LAK gives La₃ScO₆ (P3m1, no. 156) (remark: doubtful: it includes the strain energy of another functional's geometry) an E_form of -3.68 eV atom⁻¹.

PET-MAD-S 1.6 (machine-learned potential) predicts that PtPdAu₂ (P2/m, no. 10) has an E_form of -0.01 eV atom⁻¹.

r2SCAN+rVV10 predicts that CeMoSi (P4/nmm, no. 129) (remark: doubtful: it includes the strain energy of another functional's geometry) has an E_form of -0.37 eV atom⁻¹.

DFT (LDA) predicts that BiGa₂N₃ (P3m1, no. 156) (remark: doubtful) has an E_form of -0.19 eV atom⁻¹.

DFT-PBEsol gives Sc₆TiTe₂ (P6̄2m, no. 189) an E_form of -0.56 eV atom⁻¹.

DFT-PBEsol predicts that Pb₃Ta₂O₈ (C2, no. 5) has an E_form of -2.06 eV atom⁻¹.

PET-OMAD-S+D3(BJ) (machine-learned potential) predicts that Ga₂AlN₃ (P3m1, no. 156) (P3m1 atomic arrangement with 33% mixed pairs) has an E_form of -0.97 eV atom⁻¹.

DFT-r2SCAN predicts that WRh3 (P63/mmc) (remark: doubtful: it includes the strain energy of another functional's geometry) has an E_form of -0.27 eV atom⁻¹.

DFT-PBE predicts that a 2D sheet of Bi₄SSe₅ (remark: doubtful: it includes the strain energy of another functional's geometry) has an E_form of -0.38 eV atom⁻¹.

LAK gives H₁₂CrN₄Cl₂I (C2/m, no. 12) (remark: doubtful: it includes the strain energy of another functional's geometry) an E_form of -0.71 eV atom⁻¹.

optB88-vdW gives TiTa₂NbO₈ (Immm, no. 71) an E_form of -3.03 eV atom⁻¹.

DFT-PBEsol gives Fe₂Co₄AgSi (R3̄m, no. 166) an E_form of -0.08 eV atom⁻¹.

PBE+D3(BJ) predicts that InGaSeTe (P3m1, no. 156) has an E_form of -0.36 eV atom⁻¹.

PBE+U gives LiCo2F6 (P42nm) an E_form of -2.50 eV atom⁻¹.

DFT-PBEsol predicts that NaSbS3 (R3c) has an E_form of -0.31 eV atom⁻¹.

PBE+D3(BJ) predicts that orthorhombic tridymite (silica) (C222₁, no. 20) (remark: doubtful: it includes the strain energy of another functional's geometry) has an E_form of -2.77 eV atom⁻¹. Measurements on SiO2 (alpha quartz, P3121) find a formation enthalpy of -910.7 kJ/mol (single crystal, 298.15 K).